First-principles data

Within r2SCAN on r2SCAN+rVV10 geometries, a C atom (bonded to 3 C and Ru) of intact adsorbed Ru(EtCp)2 on bare RuAl(110) surface (adsorbate coverage of 1.00 per nm²) (remark: partly dissociated, with a bond stretched by over 18%; at best metastable, as a reacted form is lower) is found to have an atoms-in-molecules (AIM) charge on C in the ground state of -0.08 e, a Bader charge on core-ionised C, counting the hole's positive charge of -1.21 e and a ΔN_Bader of the adsorbate (core-hole state minus ground state, overestimates charge transfer) of 0.84. The reaction GeH4(g) → GeH3* + H* (dissociative adsorption) at two top atoms that surface each other across a trough (bare Si and bare Si) on otherwise H-terminated Si(110) (surface cell area 1.25 nm²) was studied in transition-state theory on r2SCAN+rVV10 (remark: this method missed its lab check on barriers; a barrierless path may exist; the saddle may be that of another motion), where its log10(rate/s⁻¹) per free site from the gas at 1 Torr, 400 °C equals 2.7, its log10(rate/s⁻¹) per free site from the gas at 1 Torr, 600 °C equals 2.8, its log10(rate/s⁻¹) per free site from the gas at 1 Torr, 800 °C equals 2.8 and its log10(rate/s⁻¹) per free site from the gas at 1 Torr, 1000 °C equals 2.9. Within PBEsol + Landauer transport, Mn solute at the Σ5 (310)[001] STGB in bcc Mo (dopant on Mo site, 3.19 dopant atoms/nm²) (remark: the same calculation in r2SCAN missed its lab check on pure metals' clean boundaries; the functionals differ widely on the added resistance; what a magnetic solute adds depends strongly on the functional; the functionals differ on the solute's moment; may not be converged) is found to have an excess specific resistance relative to the clean boundary of 0.069 fΩ m², a specific resistance of 0.707 fΩ m², a 1 − T̄ (T̄ = mean electron transmission probability) of 47.2 % and a Landauer conductance divided by cross-sectional area of 0.6682 ×10¹⁵ S/m². The reaction TiCl4 → TiCl3* + Cl* on amorphous TiO₂ with 4.1×10¹⁴ OH/cm² (lateral cell area 1.46 nm², under 10 Pa of gas) was studied in transition-state theory on HSE06-D3(BJ)//r2SCAN+rVV10 (remark: r2SCAN+rVV10 missed its lab check on sticking probabilities; one patch of a glass that a learned potential made; the adsorbed molecule has a nearly broken bond; the product can fall back, so it assumes a further step that takes 1 s; with estimated vibrations), where its log10 of the net rate per site in s⁻¹ at 150 °C, for this reaction in the absence of competing ones equals -4.7, its log10 of the net rate per site in s⁻¹ at 250 °C, for this reaction in the absence of competing ones equals -3.8, its log10 of the net rate per site in s⁻¹ at 350 °C, for this reaction in the absence of competing ones equals -3.4 and its log10 of the net rate per site in s⁻¹ at 450 °C, for this reaction in the absence of competing ones equals -4.4. PCl3 adsorbed on bare TiN(100) (coverage 0.86 per nm², reacted: split into PCl2 (on Ti) and Cl (on Ti), 1 P-Cl bond opened) was studied in r2SCAN+rVV10, where its dispersion component of the adsorption energy from the nonlocal correlation functional equals -0.49 eV. the gas-phase dissociative electron attachment e⁻ + TeH(NMe2) → TeH⁻ + NMe2 was studied in B2GP-PLYP-D3(BJ)//ωB97X-D3(BJ) (remark: not checked against measurements), where its reaction threshold energy from thermochemistry at 0 K equals -0.27 eV. the aqueous equilibrium [Zr(OH)4(H2O)2] + NH2OH ⇌ [Zr(NH2O)(OH)3(H2O)2] + H2O (ligand, in any protonation state: hydroxylamine) was studied in PBE0-D3(BJ)/SMD//B3LYP-D4 with no outer waters (remark: not checked against measurements, and ωB97M-V/SMD's mean absolute error on binding constants is 8.1 log units), where its decadic logarithm of Keq at 25 °C equals 2.0. Within transition-state theory on rev-vdW-DF2//r2SCAN+rVV10, the reaction CH3* + H* → CH4(g) (recombinative desorption) at two neighbouring top atoms (Ga-CH3 and Ga-H) on H/In₀.₂₅Ga₀.₇₅N(0001), with the reaction site excluded from the H coverage (0.75 ML H coverage, 1.11 nm² surface cell) (remark: r2SCAN+rVV10 missed its lab check on barriers; one random arrangement of the alloy) is found to have a log₁₀ of the first-order rate constant for barrier crossing at 700 °C, in s⁻¹ of 1.9, a log₁₀ of the first-order rate constant for barrier crossing at 900 °C, in s⁻¹ of 3.8 and a log₁₀ of the first-order rate constant for barrier crossing at 1100 °C, in s⁻¹ of 5.2.